{"formula": "tantalum heminitride", "sg": "P-31m", "case": "Li at infinite dilution", "xc": "r2SCAN meta-GGA", "solution energy of Li on the Ta site [eV]": 0.55, "ΔH_sol(Li on Ta site) at saturation [eV]": 0.77, "relaxation volume of Li on the Ta site [Å3]": -2.5, "binding energy E_bind of the Li–vacancy pair (Li on the Ta sublattice) [eV]": -0.04}